DFT results

monoclinic Hf2ZrVS8 (P2/m), S-site P (next to 2 Hf and 1 V), 1-in-16 replacement; rVV10; ΔE_sub 1.76 eV